DFT results

r²SCAN predicts that Ag replacing Hg in orthorhombic Cu2HgSnS2Te2 (space group No. 42) (1 in 4) has a unit-cell parameter a of 8.257 Å, a unit cell dimension b of 8.370 Å, a cell length c of 11.76 Å, an average of the 4 shortest interatomic distances from the doping site of 2.663 Å and a ΔV/V (per-atom volumes) of -0.966 %.